DFT results

r²SCAN run on LaRhPdSi2 (I-4m2) finished: shortest Pd–Si bond length = 2.46 Å, shortest Rh–Si bond length = 2.46 Å, shortest La–Si bond length = 3.22 Å
r2SCAN+U+rVV10 run on Co(AsF3)2(AsF6)2 (P2_1/c) finished: shortest As–F bond length = 1.71 Å, shortest Co–F bond length = 2.03 Å
r²SCAN run on Hf3Ir2Si3 (Cmcm) finished: closest Si–Si contact distance = 2.36 Å, shortest Ir–Si bond length = 2.38 Å, shortest Hf–Si bond length = 2.70 Å
r²SCAN run on Cr4Mn3 (I4/mmm) finished: closest Cr–Cr contact distance = 2.60 Å, shortest Cr–Mn bond length = 2.61 Å
r²SCAN run on NiPd5Se8 (F-43m) finished: shortest Ni–Se bond length = 2.34 Å, shortest Pd–Se bond length = 2.44 Å
r²SCAN run on Co2ZrGa (P6_3/mmc) finished: closest Co–Co contact distance = 2.39 Å, shortest Co–Ga bond length = 2.52 Å, shortest Co–Zr bond length = 2.68 Å
r²SCAN run on La2Pt3Al4Sn (P-4m2) finished: shortest Pt–Al bond length = 2.45 Å, shortest Al–Sn bond length = 2.69 Å, shortest La–Al bond length = 3.31 Å
r2SCAN+U run on Sr2CuPdO4 (P4/mmm) finished: shortest Cu–O bond length = 1.94 Å, shortest Pd–O bond length = 2.04 Å, shortest Sr–O bond length = 2.63 Å
r²SCAN run on LaZn2GaAl (Imm2) finished: shortest Zn–Ga bond length = 2.49 Å, shortest Zn–Al bond length = 2.56 Å, closest Zn–Zn contact distance = 2.56 Å, shortest La–Ga bond length = 3.23 Å
r2SCAN+rVV10 run on (H3O)4(SO4)2·9H2O (Cm) finished: shortest H–O bond length = 0.97 Å, shortest S–O bond length = 1.47 Å
r²SCAN run on La5Cu2Ge (I4/mcm) finished: closest Cu–Cu contact distance = 2.83 Å, shortest La–Cu bond length = 3.04 Å, shortest La–Ge bond length = 3.26 Å
r2SCAN+rVV10 run on TlNbOCl4 (C2) finished: shortest Nb–O bond length = 1.76 Å, shortest Nb–Cl bond length = 2.39 Å, shortest Tl–Cl bond length = 3.19 Å
r2SCAN+U run on RbRa2Fe2F9 (P1) finished: shortest Fe–F bond length = 1.96 Å, shortest Ra–F bond length = 2.72 Å, shortest Rb–F bond length = 2.85 Å
r²SCAN run on YPtAl11 (C2/m) finished: closest Al–Al contact distance = 2.59 Å, shortest Pt–Al bond length = 2.59 Å, shortest Y–Al bond length = 3.26 Å
r2SCAN+rVV10 run on C11H10ClNO2S (P-1) finished: shortest C–H bond length = 1.08 Å, shortest C–N bond length = 1.16 Å, shortest C–O bond length = 1.21 Å, closest C–C contact distance = 1.39 Å, shortest C–S bond length = 1.68 Å, shortest C–Cl bond length = 1.80 Å
r²SCAN run on CuAuAl (C2/m) finished: shortest Au–Al bond length = 2.55 Å, closest Cu–Cu contact distance = 2.55 Å
r²SCAN run on Ba2CaPt4Ga3 (P-4m2) finished: shortest Pt–Ga bond length = 2.55 Å, shortest Ca–Pt bond length = 2.81 Å, shortest Ba–Pt bond length = 3.41 Å
r²SCAN run on BaLa3Al2 (Pmc2_1) finished: shortest La–Al bond length = 3.16 Å, shortest Ba–Al bond length = 3.43 Å
r2SCAN+rVV10 run on RaSnS2 (P2_1/c) finished: shortest Sn–S bond length = 2.51 Å, shortest Ra–S bond length = 3.22 Å
r2SCAN+U run on RbCu2(SO4)2(OH)·H2O (Cm) finished: shortest H–O bond length = 0.97 Å, shortest S–O bond length = 1.45 Å, shortest Cu–O bond length = 1.96 Å, shortest Rb–O bond length = 2.85 Å
r2SCAN+rVV10 run on HgCdAt4 (P-4m2) finished: shortest Cd–At bond length = 2.89 Å, shortest Hg–At bond length = 2.91 Å
r²SCAN run on Pd8GaBi2 (C2/m) finished: shortest Pd–Ga bond length = 2.57 Å, shortest Pd–Bi bond length = 2.72 Å
r2SCAN+rVV10 run on C9H13N5S2 (P-1) finished: shortest H–N bond length = 1.02 Å, shortest C–H bond length = 1.08 Å, shortest C–N bond length = 1.33 Å, shortest C–S bond length = 1.69 Å
r2SCAN+rVV10 run on Cs3Tl3SrI8 (R-3m) finished: shortest Sr–I bond length = 3.30 Å, shortest Tl–I bond length = 3.50 Å, shortest Cs–I bond length = 3.78 Å
r2SCAN+rVV10 run on Rb2PdI3Br (Amm2) finished: shortest Pd–Br bond length = 2.50 Å, shortest Pd–I bond length = 2.61 Å, shortest Rb–Br bond length = 3.46 Å
r²SCAN run on NiIr2Pd (R-3m) finished: shortest Ni–Ir bond length = 2.55 Å, closest Pd–Pd contact distance = 2.70 Å
r2SCAN+U+rVV10 run on Rb3Mn2GeBr9 (P-3m1) finished: shortest Mn–Br bond length = 2.66 Å, shortest Ge–Br bond length = 2.74 Å, shortest Rb–Br bond length = 3.79 Å
r2SCAN+rVV10 run on CdHCl3 (P21/m) finished: shortest H–Cl bond length = 1.32 Å, shortest Cd–Cl bond length = 2.57 Å
r2SCAN+U run on LiTlNpCl6 (P-31c) finished: shortest Li–Cl bond length = 2.60 Å, shortest Np–Cl bond length = 2.62 Å, shortest Tl–Cl bond length = 3.20 Å
r2SCAN+U run on LiCeIn2Br6 (P2_1/c) finished: shortest Li–Br bond length = 2.75 Å, shortest Ce–Br bond length = 2.91 Å, shortest In–Br bond length = 3.28 Å
r²SCAN run on Cs2PtH6 (Fm-3m) finished: shortest Pt–H bond length = 1.64 Å, shortest Cs–H bond length = 3.23 Å
r²SCAN run on Co4Ni2Ir3 (C2/m) finished: closest Co–Co contact distance = 2.43 Å, shortest Ni–Ir bond length = 2.50 Å